Simulation summary

Formula  Space group  Case  Theory  Remark  Result
amorphous silicon oxycarbide with 9% C and no H (modelled as Si42C10O64)  -  reaction Si-O + HCl → Si-Cl + H-O of one molecule with one Si-O bond, at one 1.67 Å bond picked as typical, with the attacked Si bonded to 3 O and 1 C, and the leaving O to 2 Si at an angle of 131° to the bond  r2SCAN+rVV10  this method missed its lab check on reaction energies; the glass is a bond-switching model  free energy of reaction (each gas at 1 bar, 25 °C) 1.06 eV; free energy of reaction (each gas at 1 bar, 400 °C) 1.66 eV; free energy of reaction (each gas at 1 bar, 900 °C) 2.43 eV
aqueous etch step in which F⁻ breaks the Ge-O bond of Ge(OH)₃-OH  -  3 further explicit waters, etchant at 1 mol/L, associative path  ωB97M-V/C-PCM//B3LYP-D4  this method missed its lab check  Gibbs energy barrier at 25 °C (largest rise from the reactants or any minimum reached first) 62.4 kJ/mol; log10 of the Eyring rate per bond in s⁻¹ (25 °C, 1 mol/L of etchant) 1.9
TiN  Fm-3m  free-standing 0.64 nm thick (100) film, 3 atomic layers, with 5.6 H atoms/nm² adsorbed in an ordered layer on the top face  r2SCAN  not checked against measurements; the adsorbed layer is unstable against desorbing as molecules  adsorption energy per H atom (against ½ H2, negative if bound, without zero-point energy) 0.31 eV
one Al atom on free-standing monolayer 1T-HfS2 with one S vacancy in the upper face  -  where it lands from above, in a periodic sheet of 47 atoms  HSE06+rVV10 on r2SCAN+rVV10 geometries  -  highest filled level relative to the vacuum (on the atom's side) -5.05 eV; lowest empty level relative to the vacuum (on the atom's side) -4.76 eV
Mo substituting for Al at the Σ3 (112)[1-10] symmetric tilt grain boundary in CsCl-type RuAl  -  1.15 solute atoms per nm²  LAK + Landauer transport  the same calculation in r2SCAN missed its lab check on pure metals' clean boundaries; may not be converged  specific resistance added to the clean boundary's 0.056 fΩ m²; specific resistance 0.753 fΩ m²; mean electron reflection probability 50.7 %; Landauer conductance per area 0.6729 ×10¹⁵ S/m²
α-cristobalite SiO2(101) with 4.9 single silanols per nm²  -  etch step (*O)SiF3 + H2S(g) → *OH + SiF3(SH)(g) (H2S breaking the last Si-O back bond; once the site has reacted with 2 HF), 1.63 nm² cell  transition-state theory on HSE06-D3(BJ)//r2SCAN+rVV10 with a ωB97M-V cluster correction  r2SCAN+rVV10 missed its lab check on barriers  log10 of the rate of crossing the barrier in s⁻¹ (from the gas at 1 Torr, per free site, 25 °C) -25.2; log10 of the rate of crossing the barrier in s⁻¹ (from the gas at 1 Torr, per free site, 250 °C) -13.8; log10 of the rate of crossing the barrier in s⁻¹ (from the gas at 1 Torr, per free site, 600 °C) -7.6; log10 of the rate constant of crossing the barrier in s⁻¹ (from the adsorbed state, 25 °C) -22.5; log10 of the rate constant of crossing the barrier in s⁻¹ (from the adsorbed state, 250 °C) -8.1; log10 of the rate constant of crossing the barrier in s⁻¹ (from the adsorbed state, 600 °C) -0.4
dimerized Si(100) (2×1) with a monolayer of Cl, one on each dimer atom  -  C atom (in C7H6O; bonded to H and 2 C; one of 5 alike) of reacted benzaldehyde (inserted into a surface Si-Si bond), coverage 0.85 per nm²  r2SCAN ΔSCF on r2SCAN+rVV10 geometries  its lab check passed, but had no case like this; other products may be lower  core-level C 1s binding energy (from the vacuum level of the adsorbate-free surface, calibrated to one measured line) 289.41 eV
cubic Laves phase Al₂La  Fd-3m  r2SCAN structure  r2SCAN  -  mean Fermi velocity 4.75 ×10⁵ m/s